Computed values

ZnGaAsPo (space group No. 186) by r2SCAN meta-GGA -> total magnetic moment per atom 0.00 Bohr magnetons per atom
(110)-oriented HfTaCo2 surface (space group No. 225) by r2SCAN meta-GGA -> surface energy per unit area 2.35 J/m^2
Mg2Pd3Ti2O12 (space group P2/m) by r²SCAN+U -> ρ 4.68 g/cm^3, energy relative to competing phases 118 meV atom⁻¹
NiV2O5 (space group P-1) by r²SCAN+U -> formation energy -2.17 eV per atom
strontium carbonate (SrCO3) (space group No. 194), (10-11)-oriented surface by r2SCAN meta-GGA (remark: may be polar) -> surface energy per unit area 0.95 J/m^2
Pd2C (space group No. 12) by r2SCAN meta-GGA -> total magnetic moment per atom 0.00 Bohr magnetons per atom
K4BN2Cl (space group P21/m) by r2SCAN meta-GGA -> total magnetic moment per atom 0.00 Bohr magnetons per atom
NiAlGe2 (space group No. 164) by r2SCAN meta-GGA -> formation energy -0.30 eV per atom
SrGaS3 (space group No. 2) by the learned potential PET-MAD, at its own relaxed structure and not DFT's -> MLIP-relaxed volume 24.18 A^3/atom, E_f (MLIP energies, MLIP-relaxed geometries) -1.381 eV per atom, ML-potential decomposition energy (negative if stable, all structures relaxed with the same potential) 83 meV atom⁻¹
RaTiF6 (space group No. 216) by DFT (PBEsol) -> V/N 17.8 A^3/atom
Cu2TiO4 (space group Imma) by r2SCAN meta-GGA -> largest site-resolved magnetic moment 0.81 μB, magnetic polarization J 0.32 T, modulus of the electron spin polarization P(EF) 100 %, ferromagnetic stabilization energy relative to the lowest competing magnetic order 15 meV per magnetic atom
(130)-oriented LuCr4Si2 surface (space group No. 58) by r2SCAN meta-GGA -> surface energy per unit area 1.81 J/m^2
CuHfVO5 (space group P21/c) by r2SCAN meta-GGA -> total magnetic moment per atom 0.00 Bohr magnetons per atom
Ba2Ta4Se3S5 (space group No. 26) by r²SCAN+rVV10 -> shear modulus G 40 GPa, E 103 GPa
Mo4Ir5Ge (space group No. 38) by r2SCAN meta-GGA -> total magnetic moment per atom 0.00 Bohr magnetons per atom
LiSrP (space group No. 187) by r2SCAN meta-GGA -> r2SCAN high-frequency relative permittivity 7.06